First-principles data

1. Ru2YSi2 in No. 139, neutral vacancy on the Si sublattice (V_Si), periodic cell with 25 atoms: PBEsol D(E) averaged from about 0.4 eV below to about 0.4 eV above EF 0.678 states/eV per atom
2. CoAuCuIn in F-43m, (110) surface, 6.4 Å film: LDA (remark: doubtful) spin polarization near the Fermi level -49.21 %, largest on-site spin moment 0.974 μB
3. Al12Ta, (001) film, ~8 Å thick, outermost Al replaced by Ag: HSE06 theoretical band gap Eg 0.0 eV
4. TiVO4 in P-421m, (100) surface, 4.6 Å film: vdW-DF-cx electron work function 5.0 eV